First-principles data

According to DFT-PBEsol, SnSi4Ge2C (Cm) has a formation energy of 0.2 eV/atom.